At the r2SCAN+rVV10 level, amorphous 51.5Al2O3·48.5HfO2 (remark: a learned potential made the glass) shows a harmonic lattice specific heat C_V at 500 K of 0.556 kJ/(kg K) and a harmonic lattice specific heat C_V at 600 K of 0.582 kJ/(kg K).